Zn_In near the a-HfO2/a-In2O3 interface (3.1 Å into the amorphous In2O3 from interface 1) was studied in TASK (remark: one site in one model; shallow levels aren't counted; includes a wider rearrangement of the stack), where its equilibrium charge state for E_F = E_VBM of a-In2O3 equals 2 e and its defect charge state with the Fermi level at the conduction band edge of amorphous In2O3 equals -1 e.